| compound | system | functional | remark | Sn-N bond length (min) [Å] | largest bond length d(Sn–N) [Å] | d_Sn-O [Å] | shortest Sn–O bond length to the surface [Å] | longest adsorbate–surface Sn–O bond [Å] | height along the surface normal, measured from the adsorbate-free slab's topmost heavy atom [Å] |
|---|---|---|---|---|---|---|---|---|---|
| β-phase Ga2O3 (010) facet with a hydroxyl layer of 5.8 terminally bound and 5.8 bridge-bonded OH per nm² | Sn atom (in C4H13N2OSn; bonded to 2 N and O, and to 3 O of the surface) of the adsorbed product of the step O-Sn(NMe2)3* + H2O → O-Sn(NMe2)2(OH)* + HNMe2 (earlier: Sn(NMe2)4 binds at O-H and loses NMe2 as HNMe2), surface coverage 0.73 nm⁻² | r2SCAN+rVV10 | the product may have lower forms | 2.06 | 2.23 | 2.17 | 2.05 | 2.11 | 0.2 |